Calculated properties

The band of the Si-O stretch of OH bonded to Hf and Si (one mode per cell) at the reacting site before the step O-HfCl3* + O → O-HfOCl2* + Cl (earlier: HfCl4 binds at O-H and loses Cl as HCl) on SiO₂(101) (α-cristobalite, 4.9 single silanols/nm²) (1.6 nm² cell) was studied in r2SCAN+rVV10 (remark: such values missed their lab check in r2SCAN+rVV10; less sure, as it couples to atoms that were held), where its harmonic wavenumber equals 829 cm-1 and its harmonic wavenumber with D in place of H equals 809 cm-1.